When a neutral O self-interstitial (O_i) in monoclinic sodium hydroxide (24-atom supercell, elemental reference states) is calculated with WC (remark: doubtful: it includes the strain energy of another functional's geometry), the defect formation energy is 1.93 eV.

We ran PBE on the (100) surface of MoPt (space group Pmma) (4.5 Å film) and found that its mean nearest-neighbor separation is 2.619 Å, its film thickness measured between the outermost atomic centers is 2.347 Å and its minimum nearest-neighbour distance is 2.575 Å.

When orthorhombic ordered Sn0.5Ge0.5O2(010) surface (space group Cmmm) (t_film = 9.8 Å) is calculated with PW91 (remark: doubtful: it includes the strain energy of another functional's geometry), the surface formation energy is 1.10 J/m².

When a neutral O interstitial defect (O_i) in trigonal titanium disulfide (space group P-3m1) (27-site supercell) is calculated with PBE+D3(BJ), the density of states within about 0.4 eV of the Fermi energy is 0.176 states/eV per atom.

When orthorhombic LaSn2(100) surface (space group Cmmm) (t_film = 9.1 Å) is calculated with PBEsol, the surface formation energy is 0.86 J/m².

We ran r2SCAN on rhombohedral ZnInAlO4(11-20) surface (space group R3m) (t_film = 4.9 Å) and found that its calculated Eg is 1.77 eV.

We ran HSE06 on a two-dimensional structure of rhombohedral molybdenum disulfide (1L) (remark: doubtful: the step to a band edge, which was taken from another method's bands, may not hold here) and found that its electron affinity χ is 3.96 eV. When MoS2 (P63/mmc) is measured, the electron affinity is 4 eV.

We ran LDA on rhombohedral CoNi(11-20) surface (space group R-3m) (t_film = 7.3 Å) and found that its vacuum work function is 4.53 eV.

We ran PW91 on cubic Ti4Co7Ge6 (space group Im-3m) (remark: doubtful: the average over energy may be far from the value at the Fermi level itself, and can even change the other way) and found that its density of states within about 0.4 eV of the Fermi energy is 0.587 states/eV per atom.

When rutile tungsten dioxide(001) surface (t_film = 6.8 Å) is calculated with PET-OMAD-S (machine-learned potential), the surface formation energy is 1.79 J/m².

When orthorhombic Ta2WSi6(001) surface (space group C222) (t_film = 19.6 Å) is calculated with r2SCAN (remark: doubtful: it includes the strain energy of another functional's geometry), the surface formation energy is 2.33 J/m².

When orthorhombic TiNbSiGe (space group Pmmn) is calculated with PBE, the volume is 16.0 Å^3/atom.

When rhombohedral Pb5S2Se2Te(11-20) surface (space group R-3m) (t_film = 8.6 Å) is calculated with PBE, the calculated minimum vertical band gap is 1.152 eV.

We ran PBEsol on tetragonal Ca4PSbO (space group I4mm) and found that its average electron effective mass is 0.24 m0.

We ran PBEsol on a Pb substitutional on Bi (Pb_Bi) in monoclinic Zn2BiNbN4 (space group Pm) (at a (010) biaxial strain of -0.75% (ordered structure's axes), site fraction 1/4) and found that its cell parameter a is 5.290 Å, its lattice parameter b is 3.187 Å, its c-axis lattice parameter is 6.142 Å, its ⟨d⟩ from the doped site to its 5 NNs is 2.415 Å and its atomic volume change ΔΩ/Ω0 is -0.295 %.

We ran PBEsol on monoclinic ScTaAlGaSi2 (space group C2) and found that its calculated Eg is 0.00 eV.

When the (11-20) surface of Zn2PI (space group P3m1) (6.1 Å film) is calculated with PBEsol, the electron affinity χ is 3.52 eV.

We ran PBE on orthorhombic TiTaSi4(010) surface (space group Amm2) (t_film = 5.3 Å) and found that its density of states within about 0.2 eV of the Fermi energy is 0.633 states/eV per atom.

When a neutral In-on-Ga antisite in In2GaAlSb4 (space group R3m) (32-atom cell) is calculated with PBEsol, the calculated gap between the highest occupied and lowest unoccupied levels is 0.000 eV.

We ran LDA on a neutral vacancy on the N sublattice (V_N) (site 3 of 4) in alpha-silicon nitride (space group P31c) (28-site supercell) (remark: doubtful) and found that its total spin moment ms of the cell is 0.499 μ_B and its largest atomic spin magnetic moment is 0.036 μ_B.

When monoclinic Li6AsPO8 (space group Pm) is calculated with PBEsol, the formation energy is -2.24 eV per atom.

When orthorhombic RuPdGe2 (space group Pmn21) is calculated with MACE-MPA-0 (machine-learned potential), the volume is 15.7 Å^3/atom.

When a Mg substitutional on Sb (Mg_Sb) (site 2 of 3) in a sheet of BiSb3S3Te3 (1 in every 6 substituted) is calculated with PET-OMat-S+D3(BJ) (machine-learned potential), the ΔE_sub is -1.63 eV.

We ran PBEsol on hexagonal Ni2Al5 (space group P63/mmc) and found that its formation energy is -0.43 eV per atom.